Relaxed structures from a DFT study of these cases:
- bulk polar (Pca21) Hf0.5Zr0.5O2; ordered alloy, stress-free
- bulk rock-salt TiN; stress-free
- a shorted capacitor of polar (Pca21) Hf0.5Zr0.5O2 (001) between Ti-ended TiN(111) electrodes; 8 cation planes thick, ordered alloy, rock-salt TiN strained to fit the film, abrupt single-domain model

They can include metastable forms, forms that only their symmetry keeps from distorting, and reference structures, such as a clean host or a free molecule. Many lattices were held, and may come from another functional. Learned potentials proposed many of the starting structures, and made any amorphous part.

A periodic stack of film and electrode (27 Hf, 30 N, 96 O, 40 Ti and 21 Zr atoms), relaxed in r2SCAN+rVV10 with its third lattice vector free:
214
Lattice="5.2453 0 0 0.0046 15.1053 0 -2.1362 -1.5347 30.0959" pbc="T T T"
Hf 5.177 9.872 0.033
Zr 2.564 12.532 0.071
O 0.791 1.466 0.723
O 3.45 5.884 0.685
O 0.818 6.538 0.741
O 3.412 0.789 0.817
O 3.462 10.923 0.802
O 0.822 11.502 0.786
O 4.072 3.45 1.069
O 1.437 3.891 1.079
O 4.093 8.507 1.132
O 1.437 13.921 1.133
O 1.454 8.909 1.235
O 4.112 13.56 1.208
Hf 0.184 2.491 2.439
Zr 2.811 4.862 2.434
Hf 0.216 7.541 2.497
Zr 2.825 9.893 2.532
Hf 0.202 12.567 2.501
Zr 2.819 14.922 2.522
O 1.921 1.516 3.199
O 4.574 5.854 3.192
O 1.949 6.541 3.201
O 4.604 10.881 3.246
O 1.971 11.599 3.215
O 4.569 0.842 3.253
O 3.861 3.49 3.679
O 1.221 3.869 3.685
O 3.892 8.502 3.726
O 1.231 13.94 3.734
O 1.247 8.9 3.763
O 3.888 13.547 3.751
Hf -0.14 -0.189 5.026
Zr 2.481 2.494 4.996
Hf -0.142 4.834 4.984
Zr 2.49 7.516 5.03
Hf -0.13 9.869 5.035
Zr 2.494 12.563 5.04
O 3.341 0.784 5.705
O 0.729 1.497 5.743
O 3.356 5.806 5.701
O 0.717 6.523 5.719
O 3.346 10.838 5.703
O 0.723 11.567 5.736
O 4.065 3.462 6.255
O 1.418 3.869 6.255
O 4.061 8.491 6.273
O 1.418 8.89 6.281
O 4.064 13.541 6.28
O 1.419 13.94 6.274
Hf 0.204 2.511 7.54
Zr 2.825 4.838 7.544
Hf 0.198 7.524 7.543
Hf 0.201 12.578 7.544
Zr 2.814 -0.173 7.552
Zr 2.818 9.878 7.55
O 4.593 0.809 8.238
O 1.955 1.538 8.244
O 1.968 6.56 8.208
O 4.597 10.867 8.232
O 1.969 11.606 8.211
O 4.585 5.831 8.261
O 3.892 3.467 8.817
O 1.248 3.88 8.818
O 3.893 8.502 8.796
O 1.248 8.901 8.801
O 3.894 13.549 8.801
O 1.25 13.949 8.799
Hf -0.141 -0.193 10.06
Zr 2.473 2.509 10.101
Hf -0.15 4.821 10.091
Zr 2.488 7.521 10.067
Hf -0.137 9.868 10.055
Zr 2.488 12.566 10.064
O 3.331 0.767 10.719
O 0.705 6.545 10.74
O 3.335 10.831 10.708
O 0.705 11.584 10.733
O 0.703 1.507 10.797
O 3.336 5.802 10.771
O 4.05 8.499 11.315
O 1.413 8.903 11.323
O 4.059 13.539 11.327
O 1.406 13.941 11.315
O 4.048 3.455 11.374
O 1.401 3.881 11.372
Zr 2.812 -0.187 12.566
Hf 0.211 2.497 12.638
Zr 2.834 4.857 12.648
Hf 0.196 7.538 12.558
Zr 2.833 9.897 12.578
Hf 0.214 12.562 12.572
O 2.005 1.559 13.241
O -0.616 10.834 13.212
O 2.003 11.64 13.183
O -0.682 0.778 13.299
O -0.603 5.811 13.272
O 1.952 6.598 13.255
O 3.941 3.435 13.923
O 1.292 3.911 13.921
O 3.91 8.494 13.851
O 1.245 8.926 13.856
O 3.893 13.522 13.858
O 1.265 13.953 13.855
Hf -0.189 -0.301 15.102
Zr 2.439 7.633 15.103
Hf -0.163 9.873 15.109
Zr 2.464 12.556 15.12
Zr 2.444 2.5 15.16
Hf -0.186 4.826 15.157
O 0.765 1.418 15.58
O 3.361 5.886 15.568
O 3.297 10.79 15.638
O 0.675 11.623 15.656
O 3.587 1.016 16.112
O 0.933 6.307 16.106
O 3.957 8.493 16.413
O 1.288 8.845 16.439
O 3.925 13.606 16.441
O 1.319 13.958 16.418
O 3.806 3.641 16.484
O 1.168 3.698 16.47
Hf -0.169 2.208 17.336
Hf 2.442 5.115 17.342
Hf 2.823 9.887 17.636
Hf 0.201 12.553 17.64
Hf 2.653 -0.264 17.76
Hf 0.029 7.595 17.755
O 1.41 1.274 18.144
O -1.239 6.079 18.139
O 1.177 10.868 18.199
O 3.797 11.572 18.186
O -1.286 1.247 18.761
O 1.316 6.082 18.759
Ti 1.195 1.38 20.135
Ti -1.412 5.945 20.137
Ti 1.148 10.424 20.103
Ti 3.766 12.016 20.104
Ti -1.429 2.868 20.198
Ti 1.195 4.461 20.198
Ti -1.4 -0.102 20.311
Ti 1.23 7.43 20.31
Ti -1.436 8.896 20.275
Ti 1.186 13.546 20.277
N 2.059 2.911 21.284
N -0.563 4.419 21.293
N -0.576 10.469 21.261
N 2.044 11.967 21.26
N 2.087 -0.071 21.391
N -0.517 1.439 21.361
N 2.111 5.893 21.358
N -0.528 7.404 21.387
N 2.068 8.964 21.364
N -0.562 13.469 21.366
Ti 2.943 1.427 22.547
Ti 0.348 2.921 22.513
Ti 2.967 4.414 22.518
Ti 2.977 7.422 22.548
Ti 0.334 8.944 22.528
Ti 2.938 10.473 22.493
Ti 0.31 11.963 22.487
Ti 2.949 13.496 22.543
Ti 0.343 -0.087 22.553
Ti 0.327 5.909 22.558
N 1.197 10.461 23.725
N -1.436 11.976 23.739
N -1.428 -0.092 23.771
N 1.198 1.419 23.776
N -1.412 2.915 23.775
N 1.21 4.418 23.781
N -1.42 5.91 23.783
N 1.207 7.419 23.771
N -1.415 8.944 23.757
N 1.189 13.492 23.76
Ti 2.081 -0.1 25.014
Ti -0.548 1.406 25.033
Ti 2.063 2.915 25.035
Ti -0.547 4.42 25.032
Ti 2.094 5.918 25.05
Ti -0.525 7.428 25.018
Ti 2.066 8.942 24.983
Ti -0.545 10.48 24.962
Ti 2.047 11.982 24.961
Ti -0.551 13.487 24.991
N 0.354 8.961 26.144
N 2.979 10.46 26.132
N 0.301 -0.105 26.202
N 2.976 1.421 26.218
N 2.936 4.428 26.229
N 0.326 5.924 26.224
N 2.942 7.43 26.219
N 0.311 11.97 26.152
N 2.911 13.494 26.194
N 0.349 2.895 26.263
Ti -1.367 8.943 27.24
Ti 1.236 10.455 27.221
Ti -1.495 -0.098 27.34
Ti 1.25 1.345 27.322
Ti -1.402 2.948 27.303
Ti -1.433 11.988 27.258
Ti 1.1 13.475 27.317
Ti 1.203 4.415 27.361
Ti -1.405 5.924 27.389
Ti 1.15 7.458 27.358
O 2.152 9.035 28.42
O -0.472 10.492 28.411
O 2.064 -0.247 28.577
O 1.949 12.004 28.64
O -0.719 13.418 28.587
O -0.713 7.527 28.689
Hf 2.933 13.455 30.031
Zr 0.392 0.894 30.066
Hf 3.013 3.392 30.087
Zr 0.366 5.976 30.066

A periodic stack of film and electrode (27 Hf, 30 N, 96 O, 40 Ti and 21 Zr atoms), relaxed in r2SCAN+rVV10 with its third lattice vector free:
214
Lattice="5.2453 0 0 0.0046 15.1053 0 -1.7614 -7.0435 29.9133" pbc="T T T"
Hf 0.008 4.891 0.039
Hf 2.588 7.562 0.034
O 3.496 0.867 0.682
O 0.88 1.487 0.714
O 0.846 11.521 0.724
O 3.525 5.947 0.777
O 0.908 6.468 0.827
O 3.432 10.873 0.826
O 4.101 13.501 1.027
O 1.483 13.93 1.039
O 4.142 3.519 1.099
O 1.453 8.913 1.1
O 1.525 3.847 1.199
O 4.12 8.539 1.218
Zr 2.833 -0.156 2.382
Hf 0.24 2.512 2.447
Hf 0.207 12.57 2.413
Zr 2.855 4.898 2.477
Hf 0.222 7.558 2.489
Zr 2.837 9.897 2.513
O 4.592 0.847 3.18
O 1.965 1.506 3.187
O 4.624 5.883 3.246
O 1.989 6.572 3.238
O 1.937 11.588 3.202
O 4.585 10.936 3.257
O 3.88 13.585 3.645
O 3.904 3.502 3.688
O 1.258 3.875 3.721
O 1.249 8.918 3.724
O 1.238 13.948 3.651
O 3.908 8.535 3.757
Hf -0.114 -0.178 4.948
Zr 2.518 2.499 4.982
Hf -0.098 4.849 5.002
Zr 2.522 7.539 5.031
Hf -0.111 9.901 5.013
Zr 2.515 12.582 4.962
O 3.388 0.8 5.685
O 0.752 1.495 5.712
O 3.392 5.838 5.717
O 3.381 10.882 5.712
O 0.77 11.573 5.743
O 0.762 6.53 5.761
O 1.453 -1.156 6.219
O 4.097 3.481 6.241
O 1.456 3.866 6.249
O 4.106 13.556 6.223
O 4.098 8.531 6.283
O 1.453 8.916 6.271
Zr 2.845 -0.174 7.502
Hf 0.223 2.509 7.513
Zr 2.838 4.858 7.524
Hf 0.232 7.563 7.535
Zr 2.848 9.92 7.536
Hf 0.235 12.6 7.511
O 4.594 0.832 8.25
O 1.984 1.533 8.206
O 1.986 11.619 8.236
O 4.602 5.883 8.259
O 1.978 6.568 8.256
O 4.617 10.911 8.258
O 3.911 -1.537 8.782
O 1.267 -1.138 8.778
O 3.908 3.5 8.764
O 1.264 3.883 8.77
O 3.917 8.546 8.807
O 1.276 8.925 8.808
Zr 2.525 2.479 10.046
Hf -0.096 4.865 10.024
Hf -0.131 -0.184 10.056
Zr 2.53 7.557 10.062
Hf -0.103 9.896 10.056
Zr 2.517 12.606 10.064
O 0.727 1.522 10.727
O 3.397 0.821 10.809
O 3.409 5.871 10.772
O 0.783 6.53 10.831
O 3.4 10.889 10.78
O 0.774 11.572 10.769
O 4.072 -1.539 11.345
O 1.428 -1.15 11.318
O 4.094 3.517 11.26
O 1.453 3.885 11.294
O 4.12 8.529 11.347
O 1.473 8.914 11.346
Hf 0.213 2.542 12.523
Hf 0.229 -2.531 12.562
Zr 2.853 4.866 12.555
Hf 0.275 7.569 12.6
Zr 2.891 9.904 12.6
Zr 2.818 -0.206 12.689
O 1.928 1.563 13.144
O -0.597 10.857 13.345
O 1.992 11.591 13.319
O -0.635 5.906 13.368
O 1.98 6.536 13.396
O -0.724 0.947 13.473
O 3.957 3.516 13.742
O 1.184 -1.152 13.82
O 1.329 3.859 13.829
O 3.98 -1.674 13.864
O 3.997 8.495 13.896
O 1.372 8.933 13.899
Zr 2.58 2.322 14.97
Zr 2.442 -2.402 15.098
Hf -0.054 4.816 15.053
Hf -0.101 9.848 15.131
Hf -0.406 -0.196 15.157
Zr 2.542 7.564 15.181
O 0.993 1.202 15.96
O 3.83 11.214 16.015
O 3.9 3.688 16.142
O 1.258 6.123 16.086
O 3.896 6.201 16.112
O 1.184 11.236 16.063
O 0.993 -1.397 16.309
O 1.296 3.596 16.348
O 1.23 8.699 16.431
O 3.902 8.707 16.413
O 3.761 1.223 16.453
O 3.723 -1.424 16.567
Zr 2.248 -0.003 17.223
Hf -0.127 -2.841 17.408
Hf -0.117 2.582 17.438
Zr 2.587 4.922 17.446
Hf -0.022 7.289 17.384
Zr 2.584 10.015 17.535
O 3.441 -3.194 18.672
O 0.87 1.237 18.682
O 3.404 2.926 18.664
O 0.795 10.662 18.655
O 0.756 -1.611 18.842
O 3.342 -0.094 18.938
Ti -0.99 4.453 19.939
Ti -0.966 -4.657 19.994
Ti 1.713 2.954 19.981
Ti 1.605 6.001 19.99
Ti 1.558 9.027 20.042
Ti 1.664 -3.127 20.059
Ti -1.016 -1.606 20.1
Ti 1.581 -0.1 20.131
Ti -1.036 1.432 20.068
Ti -1.043 7.458 20.054
N -0.109 2.943 21.119
N 2.498 4.468 21.133
N -0.136 5.968 21.102
N 2.455 7.492 21.106
N 2.5 -4.634 21.179
N -0.115 -3.124 21.157
N 2.489 -1.603 21.197
N -0.155 -0.086 21.193
N 2.487 1.438 21.17
N -0.162 8.966 21.158
Ti 0.748 1.445 22.343
Ti 3.355 2.964 22.341
Ti 0.714 4.463 22.307
Ti 3.365 5.96 22.314
Ti 0.745 7.46 22.331
Ti 3.355 8.965 22.336
Ti 0.709 -4.627 22.373
Ti 3.363 -3.116 22.358
Ti 0.755 -1.607 22.362
Ti 3.384 -0.077 22.357
N -1.014 -4.64 23.594
N 1.615 -3.128 23.593
N -1.002 -1.605 23.578
N 1.62 -0.063 23.58
N -1.006 1.459 23.576
N 1.611 2.964 23.575
N -1.002 4.465 23.567
N 1.615 5.96 23.575
N -1.009 7.464 23.585
N 1.606 8.966 23.591
Ti 2.521 -4.643 24.816
Ti -0.141 -3.124 24.817
Ti 2.479 -1.59 24.806
Ti -0.131 -0.075 24.804
Ti 2.48 1.452 24.82
Ti -0.133 2.947 24.83
Ti 2.503 4.465 24.797
Ti -0.134 5.958 24.832
Ti 2.474 7.473 24.846
Ti -0.137 8.967 24.845
N 0.718 -4.625 26.04
N 3.352 -3.129 25.999
N 0.77 -1.569 25.961
N 3.391 -0.083 25.965
N 0.715 1.442 26.014
N 3.343 2.956 26.027
N 0.734 4.463 26.014
N 3.386 5.97 26.03
N 3.348 8.964 26.024
N 0.769 7.451 26.066
Ti -0.963 -1.605 27.034
Ti 1.598 -3.091 27.085
Ti 1.666 -0.049 27.055
Ti -1.047 1.418 27.127
Ti 1.583 2.979 27.149
Ti 1.664 5.906 27.137
Ti -0.969 7.489 27.105
Ti 1.628 -6.103 27.17
Ti -1.123 -4.648 27.214
Ti -1.068 4.468 27.171
O 2.573 -1.588 28.237
O -0.065 -0.127 28.25
O 2.344 -4.487 28.423
O 2.501 4.385 28.445
O -0.287 -3.09 28.504
O 2.321 1.41 28.505
Hf 0.768 -4.568 29.825
Hf 3.322 2.936 29.84
Hf 0.782 5.41 29.842
Hf 3.438 7.919 29.883
